Computed values

diamond-cubic germanium [Fd-3m], Sb_Ge center, at the measured lattice, charge +1, atom: Ge with 3 Ge at 2.44 to 2.45 Å and 1 Sb at 2.62 Å, 2.6 Å from the defect by DFT (r2SCAN) => net Bader charge on Ge in the ground state 0.00 e, Δq_Bader(Ge) relative to the pristine bulk 0.00 e